Simulation summary

At the SOGGA level, Ge$_{3}$O$_{8}$Sn (R$\bar{3}$, No. 148) (remark: doubtful: the cell and its end members may not have kept one structure) shows a mixing enthalpy with respect to Pa$\bar{3}$ SnO$_{2}$ and Pa$\bar{3}$ GeO$_{2}$ of -12.73 meV/atom.